First-principles data

At the HSE06 level, the (100) surface of MgAg2Cu (I4/mmm) (8.0 Å film) shows a work function of 3.96 eV.